DFT results

4H-SiC, V_C-Al_Si, ground-state configuration in each charge state; DD-r2SCAN (remark: not checked against measurements); charge-state +1 relaxation volume, Fermi level pinned to the valence band edge 2.1 Å³; relaxation volume ΔV_rel of the +1 charge state, Fermi energy at the conduction band edge 2.5 Å³; change in formation energy per unit tensile biaxial strain in the (001) plane for charge state +1 with the Fermi level at the valence band maximum -102 meV/%; strain sensitivity of the charged-state formation energy at the VBM, q = +1, uniaxial tensile stress along [100], signed per unit tensile strain -41 meV/%
polar orthorhombic HfO2 [Pca2_1], Sc_Hf-F_O, ground-state configuration in each charge state; HSE06 (remark: not checked against measurements); charge-state -2 relaxation volume, Fermi level pinned to the valence band edge 5.2 Å³; relaxation volume ΔV_rel of the -2 charge state, Fermi energy at the conduction band edge 2.4 Å³; change in formation energy per unit tensile biaxial strain in the (001) plane for charge state -2 with the Fermi level at the valence band maximum 6 meV/%; strain sensitivity of the charged-state formation energy at the VBM, q = -2, uniaxial tensile stress along [100], signed per unit tensile strain 36 meV/%
α-Al2O3 [R-3c], Zr_Al-Hf_Al, ground-state configuration in each charge state; DD-r2SCAN (remark: not checked against measurements); charge-state -1 relaxation volume, Fermi level pinned to the valence band edge 26.0 Å³; relaxation volume ΔV_rel of the -1 charge state, Fermi energy at the conduction band edge 17.9 Å³